Computed values

aluminum substituted for silicon at the coincidence interface between silicon-terminated CoSi$_2$(111) and nitrogen-terminated WC-structured TaN(0001), solute occupying the most compressed Si site, one per 0.86 nm², surface cells matched 7:12, rotated by 10.9°, TaN strained -2.2% and -2.2% by DFT-r2SCAN (remark: not checked against measurements; an idealized interface, with no sites tried inside the TaN; a lower structure may exist; the clean interface may be only metastable) -> energy of the segregated solute minus that of the solute on a substitutional site in bulk CoSi$_2$ -0.88 eV